Simulation summary

Compound; Space group; Theory; Result
lithium nitrate; R-3c; HSE06@PBE; calculated E_g^dir 5.585 eV
FeMnNiPd; Pmmm; PET-OMat-S (machine-learned potential); atomic volume 13.0 Å³ per atom